Computed values

amorphous InGaZnO4 (cooled at 270 K/ps), Zn atom (neighbours O at 1.87, 2.00 and 2.12 Å; H at 1.64 Å; nearest metal Ga at 2.95 Å; 1.64 Å from the defect) at interstitial H (charge -1; as H on metal; nearest metals Zn at 1.6 Å, In at 2.1 Å, Ga at 2.3 Å, Ga at 2.9 Å and Ga at 3.0 Å)
functional: r2SCAN ΔSCF
remark: not checked against measurements; a learned potential made the glass; usually not the lowest form at this charge; without the cell's charged background, about 0.2 eV higher per unit of positive charge
Zn 2p binding energy relative to the average for zinc in the defect-free film: 0.05 eV